Sc3PdGa5 in P-62m by r2SCAN meta-GGA -> C_abs/V of a small sphere in water (400–700 nm) 11 μm²/μm³, C_abs/V of a small sphere in water (700–1350 nm) 4.1 μm²/μm³
Zn11Ba3 in #71 by r2SCAN meta-GGA -> C_abs/V of a small sphere in water (400–700 nm) 17 μm²/μm³, C_abs/V of a small sphere in water (700–1350 nm) 4.7 μm²/μm³
ZnRu2Si in #225 by r2SCAN meta-GGA -> C_abs/V of a small sphere in water (400–700 nm) 21 μm²/μm³, C_abs/V of a small sphere in water (700–1350 nm) 4.0 μm²/μm³
TaNbB in Cmcm by r2SCAN meta-GGA -> C_abs/V of a small sphere in water (400–700 nm) 12 μm²/μm³, C_abs/V of a small sphere in water (700–1350 nm) 5.9 μm²/μm³
Ru5Y2GeSi2 in #127 by r2SCAN meta-GGA -> C_abs/V of a small sphere in water (400–700 nm) 9.8 μm²/μm³, C_abs/V of a small sphere in water (700–1350 nm) 5.6 μm²/μm³
Mo3TlSe3 in #176 by r2SCAN meta-GGA -> C_abs/V of a small sphere in water (400–700 nm) 5.6 μm²/μm³, C_abs/V of a small sphere in water (700–1350 nm) 0.95 μm²/μm³
FeLaGe3 in #107 by r2SCAN meta-GGA -> C_abs/V of a small sphere in water (400–700 nm) 12 μm²/μm³, C_abs/V of a small sphere in water (700–1350 nm) 4.1 μm²/μm³
RhGaInS4 in #74 by r2SCAN meta-GGA -> C_abs/V of a small sphere in water (400–700 nm) 8.8 μm²/μm³, C_abs/V of a small sphere in water (700–1350 nm) 10 μm²/μm³
PtRh2Mg3Y2La in #38 by r2SCAN meta-GGA -> C_abs/V of a small sphere in water (400–700 nm) 18 μm²/μm³, C_abs/V of a small sphere in water (700–1350 nm) 5.1 μm²/μm³
Hf4GaGe7 in I-4m2 by r2SCAN meta-GGA -> C_abs/V of a small sphere in water (400–700 nm) 9.9 μm²/μm³, C_abs/V of a small sphere in water (700–1350 nm) 3.3 μm²/μm³
GaIr4MgSc2 in #123 by r2SCAN meta-GGA -> C_abs/V of a small sphere in water (400–700 nm) 17 μm²/μm³, C_abs/V of a small sphere in water (700–1350 nm) 4.9 μm²/μm³
MoNb in #221 by r2SCAN meta-GGA -> C_abs/V of a small sphere in water (400–700 nm) 12 μm²/μm³, C_abs/V of a small sphere in water (700–1350 nm) 3.8 μm²/μm³
Nb2SeS3 in P3m1 by r2SCAN+rVV10 -> C_abs/V of a small sphere in water (400–700 nm) 6.2 μm²/μm³, C_abs/V of a small sphere in water (700–1350 nm) 3.3 μm²/μm³
CuPt2SrSi2 in #164 by r2SCAN meta-GGA -> C_abs/V of a small sphere in water (400–700 nm) 29 μm²/μm³, C_abs/V of a small sphere in water (700–1350 nm) 2.5 μm²/μm³
cubic Laves phase LaAl2 in Fd-3m by r2SCAN meta-GGA -> C_abs/V of a small sphere in water (400–700 nm) 13 μm²/μm³, C_abs/V of a small sphere in water (700–1350 nm) 4.0 μm²/μm³
IrNi2Fe2 in #12 by r2SCAN meta-GGA -> C_abs/V of a small sphere in water (400–700 nm) 11 μm²/μm³, C_abs/V of a small sphere in water (700–1350 nm) 3.2 μm²/μm³